First-principles data

| Compound | System | Theory | Remark | Core-level Al 2p binding-energy shift (relative to the perfect crystal) [eV] |
|---|---|---|---|---|
| sapphire (Al2O3) | Si-for-Al substitution, charge -1, atom: Al with 6 O at 1.99 to 2.05 Å and 1 Si at 2.35 Å, 2.3 Å from the defect | HSE06 ΔSCF on r²SCAN geometries | such values missed their lab check, which had only other elements | -0.70 |